Q: What does optB86b-vdW give for a 5-layer stack of MoS2 in AbA BcB AbA BcB CbC stacking (sites labeled bottom to top, uppercase for anions and lowercase for cations) (remark: not checked against measurements)?
A: The spacing between the facing atomic planes of layers 1 and 2 (from the bottom) is 3.035 Å, the spacing between the facing atomic planes of layers 2 and 3 (from the bottom) is 3.036 Å, the spacing between the facing atomic planes of layers 3 and 4 (from the bottom) is 3.036 Å and the spacing between the facing atomic planes of layers 4 and 5 (from the bottom) is 3.059 Å.

Task: estimate the r2SCAN result for an O atom (bonded to 1 In, 1 Ga and 2 Zn; 3.54 Å from the defect) at interstitial H (charge -1; as H on metal; nearest metals Zn at 1.8 Å, In at 1.9 Å, Zn at 2.4 Å, In at 3.3 Å and Zn at 3.4 Å) in amorphous multicomponent oxide with In, Ga and Zn cations in a mole ratio of 2:1:2 (remark: such values missed their lab check; a learned potential made the glass; usually not the lowest form at this charge).
Answer: quadrupole coupling C_Q of ¹⁷O -2.07 MHz and field-gradient asymmetry η 0.88

Task: estimate the RPBE//r²SCAN+rVV10 result for the etch step *RuF3 + *F → RuF4(g) (the Ru is an adatom, and takes F from the terrace) on Ru(0001) with a terrace F coverage of 1.0 nm⁻² (in-plane supercell area: 1.01 nm2) (remark: not checked against measurements; the open-shell product is less sure).
Answer: reaction energy (to the separated products) 2.93 eV

Q: What does ωB97M-V//PBE0-D3(BJ) give for gaseous Ni(thd)2 (thd: 2,2,6,6-tetramethyl-3,5-heptanedionato) (remark: spin-contaminated; a ground state's spin is unsure)?
A: The energy of the triplet relative to the singlet is 9.7 kJ/mol.

Q: What does HSE06 give for a N–C defect pair (N_O–C_O) in alpha-Al₂O₃ (charge 0, spin 1/2, about C1 symmetry, nucleus: Al with 5 O at 1.84 to 2.01 Å and 1 N at 1.92 Å, 2.81 Å from the atom with the most spin) (remark: the isotropic part lacks core polarization)?
A: The isotropic ²⁷Al hyperfine coupling a is 62.6 MHz and the axial ²⁷Al hyperfine coupling b (A∥ = a + 2b) is 3.88 MHz.

Task: estimate the r²SCAN+rVV10//rev-vdW-DF2 result for the reaction SiN(C(CH3)(NCH(CH3)2))(CH(CH3)2)* → iPr-amd* + Si* on Si-terminated CoSi2(111) (iPr-amd: N,N'-diisopropylacetamidinate) (remark: the same calculation in rev-vdW-DF2 missed its lab check; a much lower path may exist).
Answer: activation barrier from the adsorbed reactant 1.79 eV

Task: estimate the r²SCAN+rVV10 result for the band of the antisymmetric N-H stretch of weakly hydrogen-bonded NH2 bonded to Si (one mode per cell) at the reacting site after the step N-H* + SiMe3Cl → N-SiMe3* + HCl on β-Si3N4(0001) with 6.0 NH2 and 6.0 NH per nm² (1.5 nm² cell) (remark: the product may have lower forms).
Answer: mean length of the stretching bonds 1.010 Å, Cartesian force constant between the bond's two atoms (along the bond) 42.2 eV/Å² and hydrogen-bond length from H to N 2.20 Å

Q: What does ωB97X-D3(BJ) give for gaseous PH(OMe)⁺ (singlet, cation of: hydrido(methoxo)phosphorus)?
A: The Hirshfeld charge on the P atom is 0.68 e, the Hirshfeld charge on the lone H on the central P is 0.07 e and the Hirshfeld charge on the methoxo ligand is 0.26 e.

Task: estimate the B2GP-PLYP-D3(BJ)//ωB97X-D3(BJ) result for gaseous Hf(tBu)Cl3 (name: (tert-butyl)trichlorohafnium) (remark: not checked against measurements).
Answer: vertical ionization energy 8.96 eV, adiabatic ionization energy 8.20 eV, vertical electron affinity 0.05 eV, adiabatic electron affinity 0.66 eV and anion vertical detachment energy 1.67 eV

Q: What does HISS give for F_i in a-In-Ga-Zn-O (In:Ga:Zn = 3:1:1) (at a site where it rests at charge -1 as a fluoride ion, with F bonded to Ga at 1.95 Å, Zn at 2.12 Å, In at 2.25 Å, Fermi level at the conduction band minimum, against ½F2) (remark: a learned potential made the glass; not checked against measurements; one site in one model; includes a lasting rearrangement of the glass)?
A: The formation energy (charge -1) is -3.53 eV.

Task: estimate the LAK ΔSCF on r²SCAN geometries result for an In atom (with a share of the trapped electrons; neighbours O at 2.16, 2.34 and 2.46 Å; nearest metal Zn at 2.99 Å; 2.49 Å from the defect) at interstitial H (charge -1; as a hydroxyl; nearest metals Ga at 2.4 Å, In at 2.5 Å, In at 2.6 Å, In at 2.8 Å and Ga at 3.0 Å) in low-density non-crystalline InGaZnO₄ (mass density 4.75 g/cm³) (remark: not checked against measurements; a learned potential made the glass; it may ionize in a larger cell; metals trap two of the electrons, and in HSE06 such forms are almost never as stable as charge +1; without the cell's charged background, about 0.2 eV higher per unit of positive charge).
Answer: core-level In 3d binding-energy shift (relative to its element's mean in the defect-free film) -0.86 eV

Task: estimate the r2SCAN result for an In atom (bonded to 5 O; 3.59 Å from the defect) at an O vacancy holding two H (charge +2; as one H on metal and a hydroxyl; the missing O was bonded to 3 In and 1 Zn; nearest metals In at 2.1 Å, In at 2.1 Å, In at 2.6 Å, Zn at 2.7 Å and In at 3.6 Å) in amorphous multicomponent oxide with In, Ga and Zn cations in a mole ratio of 5:1:3 (remark: such values missed their lab check, which had only other elements; a learned potential made the glass; includes a lasting rearrangement of the glass).
Answer: quadrupole coupling C_Q of ¹¹⁵In -165 MHz and field-gradient asymmetry η 0.27

Q: What does RPBE on rescaled r²SCAN geometries give for F at a vacancy trap on the Ti sublattice of TiAlN₂ (space group I4₁/amd) (F next to 2 Ti and 5 N and 1 Al, one Al atom moved from its own site to a site of Ti, including the vacancy's formation, F taken from F2 gas, removed Ti referred to the pure element) (remark: not checked against measurements)?
A: The solution energy (without zero-point energy) is 2.93 eV and the solution energy (with zero-point energy from r2SCAN) is 2.98 eV.

Task: estimate the HSE06 on r²SCAN+rVV10 geometries result for an antiparallel bilayer of PtSe2 in AbC AcB stacking (at +2% biaxial strain, sites lettered from the bottom, anions in capitals) (remark: not checked against measurements).
Answer: calculated band gap 1.1 eV

Q: What does HISS give for interstitial hafnium close to the interface of m-HfO₂(001) with amorphous SiO₂ (on the a-SiO₂ side, 1.1 Å from interface 2, bonds to O: 5 at charge +4, 6 at charge -2) (remark: one site in one model; a metastable level in HSE06; includes a wider rearrangement of the stack; the defect moves or rebonds away from this site; not converged with the cell's size; the same calculation in HSE06 missed its lab check)?
A: The transition level above valence band of monoclinic HfO2 (+4/+3) is 4.48 eV.

Q: What does PBEsol on r²SCAN geometries give for glide on (110) with slip vector 1/2[11̄1] in RhAl (space group Pm3̄m) (2% biaxial compressive strain in the plane) (remark: not checked against measurements)?
A: The fault energy after the whole slip (relaxed only along the normal) is 1149 mJ/m².